First-principles data

compound; case; method; computed energy gap [eV]
orthorhombic CaGeO3 perovskite; under biaxial strain of -1.5% in the (100) plane; GW (G₀W₀@HSE06); 5.26